Calculations on R-3c α-Ga₂O₃ with 1.56% Ce_Ga (Ce concentration 6.5×10²⁰ cm⁻³) (periodically repeated neutral dopants, lattice constants fixed at the undoped r2SCAN values, no SOC) with LAK on r2SCAN geometries (remark: not checked against measurements; dopant states pin the Fermi level, so the carrier count is an estimate) yield a share of the conduction band edge on Ce of 0.7 % and a spin splitting of the conduction band edge (minority minus majority) of 0.004 eV.